Simulation summary

chromium adatom on a single layer of InSe in vacuum, with no substrate by HSE06 => equilibrium charge state at midgap 1 e, highest accessible stable charge state q 1 e, q_min (stable charge states) 0.00 e